Cu2Ir (space group C2/m) | MS1 | formation energy: 0.20 eV/atom
AlZnCuPd (space group F-43m) | LDA | formation energy: -0.47 eV/atom
HfS2 (space group P21/c) | PBEsol | formation energy: -1.55 eV/atom
Mn7S3Te4 (space group Imm2) | MACE-MPA-0 (machine-learned potential) (remark: not the ground state) | formation energy: -0.28 eV/atom
Pb5SnTe6 (space group P-31m) | LDA (remark: doubtful: it includes the strain energy of another functional's geometry) | formation energy: -0.27 eV/atom
As2SSe2 (space group Immm) | PBEsol | formation energy: -0.06 eV/atom
NiCu2Pt3Nb6 (space group C2/m) | r2SCAN | formation energy: -0.37 eV/atom
wurtz-kesterite ZnLi2GeSe4 | PBEsol | formation energy: -0.76 eV/atom
PbHgCuAgSe4 (space group I-4) | LDA (remark: doubtful: it includes the strain energy of another functional's geometry) | formation energy: -0.09 eV/atom
carborundum (space group Ama2) | r2SCAN | formation energy: 0.76 eV/atom; vs measured: SiC (phase not stated): formation enthalpy = -65.3 kJ/mol (298 K)
NbV2C2 (space group C2/c) | r2SCAN+SOC | formation energy: -0.61 eV/atom
GaZn2Cu (space group P4/mmm) | WC | formation energy: -0.01 eV/atom
AgAlTi2 (space group P4/mmm) | AM05 | formation energy: -0.18 eV/atom
Al2GaScN4 (space group Cmmm) | r2SCAN+rVV10 | formation energy: -1.32 eV/atom
Sn2GeSiO6 (space group R3) | rVV10 | formation energy: -1.93 eV/atom
Sc3LuN4 (space group P-43m) | PBEsol | formation energy: -1.69 eV/atom
Ga2InTe2 (space group R3m) | HSE06 | formation energy: -0.22 eV/atom
Pt4Pd4Zr (space group Cm) | PET-OMat-S (machine-learned potential) | formation energy: -0.50 eV/atom
KNaHOCl (space group Pm) | HSE06 (remark: doubtful: it includes the strain energy of another functional's geometry) | formation energy: -1.61 eV/atom
cadmium diarsenide (space group P-3m1) | LDA | formation energy: 0.08 eV/atom; vs measured: CdAs2 (I4122): formation enthalpy = -18 kJ/mol
ScSbS (space group P4/nmm) | rSCAN | formation energy: -1.38 eV/atom
InSc2YN4 (space group Pmmm) | HSE06 | formation energy: -1.37 eV/atom
HfSnS2Te2 (space group P3m1) | HSE06 (remark: doubtful: it includes the strain energy of another functional's geometry) | formation energy: -0.76 eV/atom
BaMgSe2 (space group R3m) | PET-MAD-S 1.6 (machine-learned potential) | formation energy: -1.83 eV/atom